Simulation summary

vdW-DF3-opt2 run on GaGeSe (R-3m) finished: ρ = 4.99 g/cm3, energy relative to competing phases = 11 meV atom⁻¹, Fermi-level density of states = 0.00 per eV per atom
r²SCAN+DMFT at 600 K with a fixed double counting, paramagnetic, with an assumed rate for phonons run on CoFe4V (P3m1), double counting: fixed, bands: r2scan, kelvin: 600 finished: DMFT-calculated specific electrical resistance at 600 K = 73 uOhm cm, DMFT thermopower in the paramagnetic state at 600 K = 14 uV/K
r²SCAN+U run on Fe2O9S2 (C2/m), (100) surface plane finished: γ_surf = 0.5 J m-2
r²SCAN+rVV10 run on CaSrSi (Pnma), (102) surface plane finished: γ_surf = 0.9 J m-2